| crystal | symmetry | case | method | remark | result |
|---|---|---|---|---|---|
| HgMg5Se2Te4 | P3m1, no. 156 | - | PBEsol | - | density 4.382 g/cm3; avg. NN distance rNN 2.684 angstrom; lattice parameter a 4.464 angstrom; unit-cell parameter c 21.75 angstrom; average distance from the Mg site to its 4 nearest neighbors 2.730 angstrom |
| Pb3Ti2SnO9 | P4mm, no. 99 | +1.5% (001) biaxial strain | PBEsol | - | calculated band-gap energy 1.66 eV |
| Cs2ReCl6 | Fm-3m, no. 225 | - | RPBE | - | bulk modulus K 9 GPa |
| Rb2Mg2SbBi | P4mm, no. 99 | - | PET-OMat-S (machine-learned potential) | - | single-crystal elastic constant C44 9.76 GPa |
| Al3P2As | P3m1, no. 156 | - | PET-OMat-S (machine-learned potential) | - | ΔHf -0.57 eV atom⁻¹ |
| CsK3Hg4Sb4 | P2/m, no. 10 | +1.5% [100] uniaxial strain | PBE | doubtful | E(ε) − E(0) 0.713 meV per atom |
| Ta2WC3 | I4/mmm | - | PET-OMat-S (machine-learned potential) | - | isotropic shear modulus μ (Hill approximation) 179.6 GPa; E_Hill 455.0 GPa; single-crystal elastic constant C11 567.2 GPa; single-crystal elastic constant C12 256.3 GPa; single-crystal elastic constant C13 156.3 GPa; single-crystal elastic constant C33 654.0 GPa |
| Bi2MnGeTe5 | P3m1, no. 156 | - | HSE03 | - | calculated band-gap energy 0.82 eV |
| SbTaBi2Cl2 | P-6m2, no. 187 | - | SevenNet-l3i5 (machine-learned potential) | doubtful: it includes the strain energy of another functional's geometry | ΔHf -0.03 eV atom⁻¹ |
| α-Ti | - | - | PET-OMat-S (machine-learned potential) | - | lowest optical phonon frequency at Γ (imaginary shown as negative) 154.6 cm⁻¹ |
| MgZn2 | C2/c | - | PET-OMAD-S (machine-learned potential) | - | ΔE (vs. P63/mmc phase) 110.8 meV per atom |
| rhombohedral Sb | R-3m | - | PBEsol+D3 | doubtful: the k-mesh, or the interpolation on it, may be too coarse | density of states within about 0.2 eV of the Fermi energy 0.086 states/eV per atom |